Calculated properties

- Ti2TaS2Se4 (space group P3m1), on the lattice of Ti2VS2Se4: OFR2 density of states N(E) averaged over approximately EF ± 0.2 eV 0.354 states/eV per atom
- Zr3SiAs (space group Cmcm): MGGAC density of states N(E) averaged over approximately EF ± 0.2 eV 0.624 states/eV per atom